- CuO4Re (I41cd): DFT (PBEsol) (remark: doubtful) mean electron mass 5.36 m_e
- C4H10N2S4 (P21/c): DFT-LDA mean electron mass 1.42 m_e
- CdCu2Se4Si (I-42m): optB86b-vdW+U mean electron mass 0.08 m_e
- hexagonal HgO: rev-vdW-DF2 (remark: doubtful: the differences between the cells may be largely numerical noise or rounding) mean electron mass 1.79 m_e
- Hg2Mg6S7Se (P3m1): r2SCAN meta-GGA mean electron mass 0.23 m_e
- C10H14O4Pt (P-1): rVV10 (remark: doubtful) mean electron mass 2.80 m_e
- Al2CdGeO5 (P3m1): r2SCAN+rVV10 (remark: doubtful) mean electron mass 0.43 m_e
- AgAlMo2O8 (P-3m1): r2SCAN meta-GGA mean electron mass 1.97 m_e
- SrTlO6Cl (P312): r2SCAN meta-GGA mean electron mass 0.46 m_e
- C8H4N2S2 (P21/c), at 4 GPa: rVV10 mean electron mass 3.66 m_e
- gamma-NOTa: DFT (PBEsol) mean electron mass 1.17 m_e
- Ge2Se5 (C2/m): r2SCAN meta-GGA mean electron mass 0.18 m_e
- Al2SeTe (P63mc): r2SCAN+D3(BJ) mean electron mass 0.44 m_e
- InS2Sc (P63/mmc), ε_biax = +0.5% in the (10-10) plane: HSE06 hybrid DFT mean electron mass 0.41 m_e
- Al5As3InP3 (P3m1): HSE06 hybrid DFT mean electron mass 0.32 m_e
- BaSeSr3Te3 (Amm2), +2% (010) biaxial strain, out-of-plane dimension fixed: DFT-LDA (remark: doubtful) mean electron mass 0.33 m_e